formula  symmetry  case  functional  E_surf [J m-2]
ThNi2Ir3  P6/mmm  (10-11) surface, no spin  r²SCAN  2.4